Computed values

Crystal & Symmetry & System & Method & Remark & Result \\
\hline
Li2CoGeS4 & #7 & neutral antisite Li on the Ge sublattice, 32-atom cell & PBEsol & doubtful: the moment doesn't fit the electron count, so bands are partly filled on this k-mesh & total magnetic moment per cell 14.26 μ_B; largest single-site spin moment (m_max) 2.246 μ_B \\
KCeSiS4 & #11 & N-for-S substitution (site 2 of 3), 12.5% N & PBEsol & - & total magnetic moment per cell 1 μ_B; largest single-site spin moment (m_max) 0.746 μ_B \\
ordered Sn0.125Ge0.125Si0.75 & #25 & neutral vacancy on the Si sublattice (site 3 of 6), 32-atom cell & LDA & - & total magnetic moment per cell 0.001 μ_B; largest single-site spin moment (m_max) 0.000 μ_B \\
ordered Na2AgP0.5Sb0.5 & #38 & Si-for-Sb substitution, 1 in 4 & LDA & doubtful: the moment doesn't fit the electron count, so bands are partly filled on this k-mesh & total magnetic moment per cell 0.776 μ_B; largest single-site spin moment (m_max) 0.390 μ_B \\
ilmenite-type LiNbO3 & R-3 & Hg substituting for Li, 1 in 8 & r²SCAN & - & total magnetic moment per cell 1 μ_B; largest single-site spin moment (m_max) 0.224 μ_B \\
In4Ga2P5As & #6 & neutral vacancy on the In sublattice (site 2 of 4), 24-atom cell & r²SCAN & doubtful: the moment doesn't fit the electron count, so bands are partly filled on this k-mesh & total magnetic moment per cell 0.762 μ_B; largest single-site spin moment (m_max) 0.172 μ_B \\
La2Se2HF & #187 & Ti-for-La substitution (next to 3 H), 1 in 8 & LDA & - & total magnetic moment per cell 0.926 μ_B; largest single-site spin moment (m_max) 1.025 μ_B \\
Ta2O5 (tantala) & #65 & Re-for-Ta substitution, 1 in 8 & r²SCAN & - & total magnetic moment per cell 2 μ_B \\
beta-selenium(IV) oxide & - & Ir-for-Se substitution (site 2 of 2), 1 in 8 & PBEsol & - & total magnetic moment per cell 1 μ_B; largest single-site spin moment (m_max) 0.540 μ_B \\
KNaCu2Te2 & P-3m1 & Bi substituting for Te, 1 in 8 & LDA & doubtful & total magnetic moment per cell 0.000 μ_B; largest single-site spin moment (m_max) 0.000 μ_B \\
monoclinic gallium sesquisulfide & #9 & Cd-for-Ga substitution (site 2 of 2), 1 in 12 & PBEsol & doubtful & total magnetic moment per cell 0.223 μ_B; largest single-site spin moment (m_max) 0.053 μ_B \\
SrCuTeF & #129 & Sb-for-Te substitution, 1 in 8 & PBEsol+U+D3(BJ) & doubtful & total magnetic moment per cell 0.325 μ_B; largest single-site spin moment (m_max) 0.083 μ_B \\